Task: estimate the rev-vdW-DF2 result for I substituting for Cl in Sr2CuO2Cl2 [I4/mmm] (1 in 10).
Answer: density of states within about 0.4 eV of the Fermi level 0.130 states/eV per atom

Q: What does r²SCAN+SOC give for a neutral Sn antisite on the Se site (next to 1 In and 5 Sn) in InSn3Se4 [P4/mmm] (periodic cell with 32 atoms)?
A: The density of states within about 0.4 eV of the Fermi level is 0.267 states/eV per atom.

Q: What does r2SCAN give for Ga-site Sn in IrPdCuGa [F-43m] (1 of 8 replaced)?
A: The density of states within about 0.4 eV of the Fermi level is 0.352 states/eV per atom.

Q: What does r²SCAN+SOC give for TaRu6Al5 [Cmmm]?
A: The density of states within about 0.4 eV of the Fermi level is 0.597 states/eV per atom.